DFT results

Within DFT (PBEsol), Sr4SnSe5 (strontium tin selenide) in No. 166 is found to have a hole mass (harmonic mean over directions) of 2.296 m_e, a shear modulus (Hill average) of 28.46 GPa, a Young's modulus (Hill average) of 71.06 GPa, an elastic constant C11 of 82.01 GPa and an elastic constant C12 of 23.89 GPa.